First-principles data

formula  space group  method  calculated Eg (direct) [eV]
Li3MgCd2P3  P3m1  HSE06  1.87